Simulation summary

DFT (PBEsol) predicts that ordered Ga₀.₅Al₀.₅As (P3m1) has a mean electron effective mass of 0.08 electron masses.
DFT (PBEsol) predicts that 2H-CuAlO2 (P63/mmc) has a mean electron effective mass of 0.69 electron masses.
DFT (PBE) predicts that LiMg₆GaO₈ (P4/mmm) (+2% axial strain along [110] at fixed cross-section) has a mean electron effective mass of 0.42 electron masses.
r2SCAN meta-GGA gives GeSe2 (Fdd2) (+1.5% biaxial strain in the (001) plane) a mean electron effective mass of 4.88 electron masses.
DFT-LDA predicts that TiO₂ (Pnma) has a mean electron effective mass of 2.43 electron masses. Experiment gives TiO2 (anatase, I41/amd) an electron mass of 1 m_e (approximate).
DFT (PBE) gives Na₃H₆TaO₇ (R3) a mean electron effective mass of 0.54 electron masses.
DFT-LDA predicts that In3GaSe3S (P3m1) (-1% biaxial strain in the (0001) plane) has a mean electron effective mass of 0.08 electron masses.
DFT (PBE) predicts that BiScO3 (R3c) (-1% biaxial strain in the (0001) plane) has a mean electron effective mass of 0.73 electron masses.
r2SCAN meta-GGA predicts that RbZn₂BO₃H₂ (R32) (in the RbZn₂BO₃F₂ lattice) has a mean electron effective mass of 0.67 electron masses.
DFT (PBEsol) predicts that YGaO₃ (R32) has a mean electron effective mass of 0.36 electron masses.
DFT (PBE) gives Sr₂SbNbO₆ (Pmm2) (remark: doubtful) a mean electron effective mass of 2.01 electron masses.
DFT (PBEsol) predicts that ordered Cd₀.₄Zn₀.₆Te (R3m) has a mean electron effective mass of 0.07 electron masses.